At the PET-OMAD-S (machine-learned potential) level, AsGa$_{2}$In$_{2}$P$_{2}$Sb (space group Pm) (under an applied pressure of 1 GPa) shows a wavenumber of the lowest-lying optical phonon at the Brillouin zone centre (negative if imaginary) of 40.74 cm-1.

At the GGA-PBEsol level, Cl$_{6}$MoNa (space group R$\bar{3}$) (uniaxially strained by +3% along [0001], zero transverse strain) shows a wavenumber of the lowest-lying optical phonon at the Brillouin zone centre (negative if imaginary) of 50.86 cm-1.